First-principles data

isolated system of one neutral germanium atom and one neutral barium atom, lowest electronic state identified by scalar-relativistic r²SCAN → energy of the next electron configuration found above the lowest (2.2 Å apart) 0.35 eV, energy of the next electron configuration found above the lowest (2.4 Å apart) 0.25 eV, energy of the next electron configuration found above the lowest (2.6 Å apart) 0.24 eV
InGaZnO4 with an amorphous structure, O atom (bonded to 2 Ga and 1 Zn; to 1 Ga and 2 Zn without the defect; 3.70 Å from the defect) at interstitial H (charge +1; as a hydroxyl; nearest metals Ga at 2.3 Å, Zn at 2.4 Å, Zn at 2.6 Å, In at 2.8 Å and In at 2.8 Å) by LAK on r²SCAN geometries (remark: such values missed their lab check; a learned potential made the glass; includes a lasting rearrangement of the glass; the sign means little, as η is near 1) → quadrupole coupling C_Q of ¹⁷O 4.24 MHz
amorphous In-Ga-Zn oxide (In:Ga:Zn = 3:1:1), Zn atom (neighbours O at 1.99, 2.01, 2.02 and 2.05 Å; nearest metal Zn at 3.13 Å; 2.4 Å from the defect) at interstitial H (charge 0; as H on metal; nearest metals In at 1.9 Å, Ga at 2.0 Å, Zn at 2.4 Å, In at 3.5 Å and Zn at 3.6 Å) by LAK on r²SCAN geometries (remark: a learned potential made the glass; the structure isn't a minimum in HSE06; the isotropic part lacks core polarization; this form is never the stable one in HSE06) → isotropic ⁶⁷Zn hyperfine coupling -16.7 MHz, principal ⁶⁷Zn hyperfine value (smallest in size) -16.3 MHz, principal ⁶⁷Zn hyperfine value (middle in size) -16.8 MHz, principal ⁶⁷Zn hyperfine value (largest in size) -17.0 MHz
CH adsorbed on CN-precovered Rh(111) with 2.0 CN per nm², slab area 1.01 × 10⁻¹⁴ cm² per cell by rev-vdW-DF2 → net Bader charge on the adsorbate -0.26 e, work function change on adsorption -0.16 eV, highest harmonic wavenumber of the adsorbate 2961 cm-1
diamond (C), substitutional Pt, defect charge -1, spin moment 3 μB, phonon-electron scattering not included by HSE06 (partly with r²SCAN force constants) + T-matrix and Boltzmann transport (remark: the same calculation in r2SCAN missed its lab check on dopants that give free carriers; leaves out scattering by the defect's spin or reorientation; from a small supercell, whose images affect the defect strongly) → lattice thermal conductivity at 300 K (1e17 defects/cm³) 2570 W/(m K), lattice thermal conductivity at 300 K (1e18 defects/cm³) 2380 W/(m K), lattice thermal conductivity at 300 K (1e19 defects/cm³) 1570 W/(m K), lattice thermal conductivity at 300 K (1e20 defects/cm³) 475 W/(m K)
Cl-segregated Mo(110)/wz-AlN(000-1) coincidence interface, N-terminated, 1 solute per 0.84 nm², 6:5 surface unit cell match, twist angle 19.5°, AlN strain 1.4% and -0.6% by DFT (PBEsol) (remark: not checked against measurements; an idealized interface, with no sites tried inside the AlN) → segregation energy from a substitutional site in bulk Mo (negative if bound) (most stable site) -2.47 eV
amorphous In2O3, O atom (neighbours In at 2.05 Å (which has 6 O), In at 2.07 Å (5 O), In at 2.11 Å (6 O)), defect-free, quenched sample 1, 1 eV broadening, energy scale calibrated to ZnO's measured peak by LAK with a full core hole on r²SCAN geometries (remark: not checked against measurements; a learned potential made the glass) → peak cross-section of the O K-edge absorption (1st of 3 peaks) 1.04 Mb, peak cross-section of the O K-edge absorption (2nd of 3 peaks) 0.80 Mb, peak cross-section of the O K-edge absorption (3rd of 3 peaks) 0.34 Mb
wurtzite AlN (P63mc, no. 186), Li interstitial by hybrid DFT (HSE06) (remark: a lower state may be missing; a further charge may be stable; this method missed its lab check) → highest stable charge 1 e, lowest stable charge 0.00 e
amorphous Si3N4 surface with 4.3 NH2 nm⁻² and 4.3 NH nm⁻², reaction N-H* + SiMe(NMe2)3 → N-SiMe(NMe2)2* + HNMe2 (SiMe(NMe2)3 = tris(dimethylamino)(methyl)silane), 10 Pa gas pressure, 1.16 nm² cell by transition-state theory on optB88-vdW//r²SCAN+rVV10 (remark: r2SCAN+rVV10 missed its lab check on sticking probabilities; its edge-sharing tetrahedra may be unusually reactive; one patch of a glass that a learned potential made; the slab has a lower form) → Arrhenius activation energy of the reaction from the adsorbed state (250 °C) 1.51 eV, log10 of the rate constant of the reaction from the adsorbed state in s⁻¹ (250 °C) -3.8, log10 of the reverse rate constant in s⁻¹ (250 °C) -6.8, log10 of the reaction probability per collision (250 °C) -14.2
[Hf(C3H6NO2)(OH)3(H2O)](aq), octahedral, singlet, ligand bound by 1 amine N and 1 carboxyl O; ligand, in any protonation state: β-alaninate by B3LYP-D4/C-PCM with 12 explicit outer waters → mean bond length from Hf to the ligand's carboxyl O 2.113 Å, mean bond length from Hf to the ligand's amine N 2.386 Å, mean bond length from Hf to hydroxide 2.037 Å, mean bond length from Hf to water 2.246 Å, number of hydrogen bonds donated to the outer waters 4, number of hydrogen bonds accepted from the outer waters 5
gas-phase reaction AsH2(iPr) → AsH + C3H8 by PBE0-D3(BJ) (remark: not checked against measurements) → reaction enthalpy at 298 K 127.9 kJ/mol, reaction entropy at 298 K and 1 bar 140 J/(mol K)
gas-phase reaction SiH3(NiPr2) + H2O → SiH2(NiPr2)(OH) + H2 by r²SCAN-D4//PBE0-D3(BJ) (remark: not checked against measurements; the barrier from the reactants' complex may be much higher) → activation enthalpy at 298 K (one step, from separated reactants) 116.7 kJ/mol
the gas-phase dissociation NiS → Ni + S by ωB97M-V//ωB97X-D3(BJ) (remark: not checked against measurements) → bond dissociation energy at 0 K 3.33 eV
h-BN (P63/mmc), interstitial P by G₀W₀@r²SCAN + r²SCAN+rVV10 relaxation energies (remark: a lower state may be missing; the host's gap may be too narrow; not converged with the cell's size; not checked against measurements) → transition level above valence band (0/-1) 3.20 eV, transition level above valence band (-1/-2) 5.54 eV
polar orthorhombic (Pca2_1) HfO2, La on 6.25% of cation sites, Y on 6.25% of cation sites, compensating O vacancies on 3.12% of O sites, unstressed, disorder represented by a single Hf28La2Y2O62 quasirandom cell by hybrid DFT (HSE06) (remark: not checked against measurements) → mean optical permittivity 4.32
methylated a-SiO2 slab modeling SiOCH, bearing 2.8 Si-CH3 groups and 1.4 OH groups per nm², bis(tert-butylimido)bis(dimethylamido)molybdenum adsorbed, 1.45 nm² of surface per supercell by r²SCAN+rVV10 (remark: one patch of a glass that a learned potential made; the slab may have a lower form) → shortest distance from the molecule's N to the surface's H 1.71 Å, net Bader charge of the adsorbed molecule 0.08 e
reaction RuO(tmm)* → Ru(tmm)* + O* on Ru(0001), tmm: trimethylenemethane by rev-vdW-DF2 (remark: the saddle has no imaginary mode on a rigid slab) → Ru-O distance in the transition state (breaking bond) 2.68 Å, net Bader charge on the adsorbate in the transition state -1.15 e, zero-point correction to the forward barrier 0.02 eV
a-HfO2 slab with 6.7 surface OH per nm², reaction O-H* + HfCp2Cl2 → O-Hf(C5H5)Cl2* + CpH (HfCp2Cl2 = dichlorobis(cyclopentadienyl)hafnium) at a full inhibitor layer of aniline (bound by aniline + OH* → C6H6N* + H2O; 4.2 per nm²), less one molecule per cell,, 1.19 nm² of surface per supercell by rev-vdW-DF2//r²SCAN+rVV10 (remark: not checked against measurements; one patch of a glass that a learned potential made; other bonds change too) → reaction energy (from the separated reactants to the adsorbed products) 0.20 eV, reaction energy (from the separated reactants to the separated products) 0.27 eV
SiO2 on Si3N4, N atom (bonded to 1 H at 1.01 Å and 2 Si at 1.67 to 1.68 Å; 6.7 Å into the amorphous Si3N4 from the interface) in a stack by HSE06 ΔSCF (remark: atoms' shifts narrowly missed their lab check; one small model of the interface) → core-level N 1s binding-energy shift (relative to the mean line inside the amorphous Si3N4) -0.02 eV
perovskite CaTiO3 with 4 Zr for Ti in 8 formula units, one quasi-random cell, stress-free, space group P1, pseudocubic axes a ≤ b ≤ c by DFT-LDA (remark: not checked against measurements; includes local shifts around the defects) → mean polar displacement of Ti along a 0.057 Å, mean polar displacement of Ti along b 0.039 Å, mean polar displacement of Ti along c 0.056 Å
ligand-exchange pathway from IrF6 + SiH2Cl2 to IrClF5 + SiH2ClF in the gas phase by PW6B95-D3(BJ)//ωB97X-D3(BJ) (remark: not checked against measurements; strong spin-orbit coupling is left out) → reaction enthalpy at 298 K -84.0 kJ/mol
amorphous In-Ga-Zn oxide (In:Ga:Zn = 2:1:1), Ga atom (neighbours O at 1.82, 1.88, 1.90 and 1.94 Å; nearest metal Zn at 3.00 Å), defect-free, quenched sample 2 by LAK ΔSCF on r²SCAN geometries (remark: not checked against measurements; a learned potential made the glass) → core-level Ga 2p binding-energy shift (relative to its element's mean in the defect-free film) -0.35 eV
isolated slab with 10 metal-atom layers built from bulk P21/c ZrO2 in the (110) orientation, pristine surface by r²SCAN+rVV10 (remark: the same calculation in HSE06 missed its lab check; the k-mesh can miss a band edge) → ionisation energy (from the bulk band edge, mean of both faces) 6.10 eV
bare anatase TiO2(101), O atom (bonded to Mo) of intact adsorbed MoO2Cl2, coverage 0.86 per nm² by PBEsol ΔSCF on r²SCAN+rVV10 geometries (remark: its lab check passed, but had no case like this; partly dissociated, with a bond stretched by over 18%) → core-level O 1s binding energy (from the vacuum level of the adsorbate-free surface, calibrated to one measured line) 536.68 eV, core-level O 1s binding-energy shift (relative to the substrate's own line) 1.01 eV
elementary step SiBrCH3* + * → SiCH3* + Br* on Mo(110) by harmonic transition-state theory on optB88-vdW//rev-vdW-DF2 (remark: the same calculation in rev-vdW-DF2 missed its lab check on barriers; no saddle, as the path falls straight to the products; a reactant or product has no intact minimum) → log10 of the backward rate constant in s⁻¹ (300 °C, per site at unit coverages) -2.9
S_Sc substitutional defect at the coincidence-site interface of Al3Sc(111) and N-terminated WC-structured TaN(0001), 1 solute per 0.87 nm², 1:4 surface unit cell match, twist angle 0°, TaN strain -1.6% and -1.6% by DFT (PBEsol) (remark: the same calculation in r2SCAN missed its lab check; an idealized interface, with no sites tried inside the TaN; the conductor would break within itself first; the fracture surfaces are metastable) → Rice-Wang change in the work of separation per solute atom (negative if embrittling) (solute on the Al3Sc fracture surface) -0.85 eV
OH adlayer on the Si-terminated (10-11) surface of hexagonal MoSi2, slab area 1.07 × 10⁻¹⁴ cm² per cell by optB88-vdW//rev-vdW-DF2 (remark: not checked against measurements) → mean formation energy per adsorbate (0.9 per nm², against H2O(g) and H2(g)) -1.22 eV, mean formation energy per adsorbate (9.4 per nm², against H2O(g) and H2(g)) -1.13 eV
bare CoSi2(111) slab whose topmost trilayer is Si–Co–Si, O atom (bonded to C, and to Si of the surface; one of 2 alike) of intact adsorbed CO2, adsorbate coverage of 0.91 per nm² by r²SCAN on r²SCAN+rVV10 geometries → Bader charge of O (ground state) -1.32 e, Bader charge of O (with the core hole, counting its charge) -0.82 e, adsorbate's gain of Bader electrons with the core hole (which overstates the charge transfer) 0.65
an O vacancy in amorphous Ga2O3, 180-atom sample no. 3 by HISS + transition-state theory with r²SCAN prefactors (remark: a learned potential made the glass; not checked against measurements) → log10 of the defect's diffusivity in cm²/s (charge +2, at 100 °C) -25.7, log10 of the defect's diffusivity in cm²/s (charge +2, at 200 °C) -20.7, log10 of the defect's diffusivity in cm²/s (charge +2, at 300 °C) -17.4, log10 of the defect's diffusivity in cm²/s (charge +2, at 400 °C) -15.1
an isolated pair of neutral Al and Tc atoms, lowest electronic state found, spin-unrestricted by scalar-relativistic ωB97M-V (remark: unlike r2SCAN's) → net number of unpaired spins (0.2 Å apart) 0.00, net number of unpaired spins (0.25 Å apart) 0.00, net number of unpaired spins (0.3 Å apart) 0.00, net number of unpaired spins (0.35 Å apart) 0.00, net number of unpaired spins (1.2 Å apart) 0.00, net number of unpaired spins (1.5 Å apart) 2
single Bi adatom on a defect-free, free-standing h-BN monolayer by r²SCAN+rVV10 (remark: this method missed its lab check) → binding energy (at its deepest site, against the free atom, positive if bound) 0.18 eV, energy relative to the free atom (at the transition state for passing through) 10.99 eV, energy relative to bulk Bi (at its deepest site) 2.37 eV, energy relative to bulk Bi (at the transition state for passing through) 13.53 eV
Ta(NH)I adsorbed on N-terminated ε-TaN(10-11) by rev-vdW-DF2 (remark: this method missed its lab check) → formation energy (against Ta(s), HI(g), NH3(g) and H2(g)) -3.28 eV